harmonic transition-state theory on optB88-vdW//rev-vdW-DF2 gives the dissociation of adsorbed WO(C₂H₅)Cl₃ into adsorbed WO(C₂H₄)Cl₃ and H on W(110) (remark: the same calculation in rev-vdW-DF2 missed its lab check on barriers) a log10 of the reverse rate constant in s⁻¹ at 300 °C, per site at unit coverages of -0.2. harmonic transition-state theory on r2SCAN+rVV10//rev-vdW-DF2 predicts that the reaction Si₃H₈* → SiH₃SiH₂* + SiH₃* on Si-terminated TaSi₂(101̄2) precovered with 7.9 CH₃ per nm² (supercell area of 1.53 nm²) (remark: the same calculation in rev-vdW-DF2 missed its lab check on clean surfaces' barriers; the surface itself rearranges; the layer rearranges into a higher form than its reference, and a lower one may exist; an adsorbed state may be short-lived; the layer has a lower arrangement that the search missed; counts from the reactant's rearranged layer; the top may be too high, as its layer is in a higher form than the reactant's; further bonds break past the saddle) has a log10 of the reverse rate constant in s⁻¹ at 300 °C, per site at unit coverages of -6.2.